{"compound": "SiHN(CH3)2* → N(CH3)2* + SiH* on Si-terminated RhSi(011) (MnP-type, b < a < c)", "method": "r2SCAN+rVV10//rev-vdW-DF2", "remark": "not checked against measurements", "energy of reaction with all species adsorbed separately [eV]": 0.60}